* SiO2 (amorphous, dried, strained exposed Si, 1.4 free OH/nm²), reaction O-H* + SnCl4 → O-SnCl3* + HCl, 1.45 nm² of surface per supercell: r²SCAN+rVV10 (remark: one patch of a glass that a learned potential made; the slab has a lower form) d_TS(H–Cl) of the bond formed in the reaction 1.45 angstrom, d_TS(Sn–O) of the bond formed in the reaction 2.03 angstrom, d_TS(O–H) of the bond cleaved in the reaction 1.34 angstrom, TS imaginary frequency (lower bound) 371 1/cm
* Si(100)-(2×1) with one OH and one H per dimer, all OH on the same side of the dimer row, reaction O-H* + O-HfCl3* → (O)2HfCl2* + HCl (later ligand exchange; following O-H* + HfCl4 → O-HfCl3* + HCl; the grafted Hf is bonded to one O and one OH of the surface), slab model with a 1.18 nm² lateral cell: r²SCAN+rVV10 transition-state interatomic distance of the H–Cl bond made in the reaction 1.44 angstrom, TS bond length of the O–H bond that is cleaved 1.37 angstrom, TS bond length of the Hf–Cl bond that is cleaved 2.77 angstrom, lower limit of the transition-state imaginary frequency 370 1/cm